crystal  case  functional  remark  result
amorphous indium gallium zinc oxide with an atomic ratio of In:Ga:Zn = 2:1:2  In atom (bonded to 6 O; 3.71 Å from the defect) at an O vacancy holding one H (charge +1; as H on metal; the missing O was bonded to 2 In and 2 Zn; nearest metals In at 2.1 Å, In at 2.3 Å, Zn at 2.5 Å, Zn at 3.1 Å and In at 3.7 Å)  HSE06 on r2SCAN geometries  such values missed their lab check, which had only other elements; a learned potential made the glass  C_Q(¹¹⁵In) -375 MHz
amorphous indium gallium oxide with an atomic In:Ga ratio of 1:2  In atom (neighbours O at 2.11, 2.16, 2.18, 2.20, 2.24 and 2.28 Å; nearest metal Ga at 2.95 Å; 4.35 Å from the defect) at an O vacancy (charge +1; the missing O was bonded to 3 Ga; nearest metals Ga at 1.8 Å, Ga at 2.3 Å, Ga at 2.7 Å, Ga at 2.9 Å and Ga at 3.0 Å)  HSE06 on r2SCAN geometries  a learned potential made the glass; it may ionize in a larger cell; this form is never the stable one in HSE06  s contribution to the local spin moment in the PAW sphere 0.003 electrons; spin-up minus spin-down p occupancy of the atom's PAW sphere 0.000 electrons; d-orbital spin population in the atom's PAW sphere 0.000 electrons
isolated Te⁰–Pb⁰ atom pair  lowest electronic state found, head-on collision, vs. center-of-mass energy  scalar-relativistic Hartree-Fock  not checked against measurements  minimum interatomic separation R_min in a collision at 300 eV 1.054 angstrom; minimum interatomic separation R_min in a collision at 1000 eV 0.789 angstrom; minimum interatomic separation R_min in a collision at 3000 eV 0.577 angstrom
HI on Cl-precovered Mo(110) (8.9 Cl/nm²)  simulation cell of 1.12 nm² in the surface plane  optB88-vdW//rev-vdW-DF2  the same calculation in rev-vdW-DF2 missed its lab check on clean surfaces; an adsorbed state may be short-lived; it binds differently on the clean surface  coverage-induced change in adsorption energy from the clean surface (positive if weaker) 0.63 eV
wurtzite Al0.67Sc0.33N with Be on 12.5% of the cation sites and compensating vacancies on 4.17% of the N sites  fully relaxed, single Al26Sc16Be6N46 SQS  HSE06 on r2SCAN+rVV10 geometries  this method missed its lab check  calculated band gap (counting any defect levels) 2.48 eV
amorphous HfO2 surface with an OH density of 6.7 nm⁻²  inhibitor layer of trimethoxy(phenyl)silane (bound by SiPh(OMe)3 + H* → SiC8H11O2* + CH4O), lateral cell area: 1.19 nm²  ωB97M-V//r2SCAN+rVV10  r2SCAN+rVV10 missed its lab check on layers' densities and losses; one patch of a glass that a learned potential made; sensitive to the site  maximum coverage before sites run out or added molecules gain over 1.1 eV less than the first 2.5 molecules per nm²
an adatom of Ti on free-standing monolayer 1T-HfS2  -  r2SCAN+rVV10  depends on the cell's size; such values missed their lab check  (-/0) defect level above the top of the valence band 1.63 eV; (-/0) defect level below the bottom of the conduction band 0.00 eV; ε(0/-1) vs. vacuum -5.08 eV
gas-phase dissociative ionization e⁻ + Ti(allyl)Cl3 → Ti(allyl)Cl2 + Cl⁺ + 2 e⁻  -  ωB97M-V//ωB97X-D3(BJ)  not checked against measurements  thermochemical threshold at 0 K 16.32 eV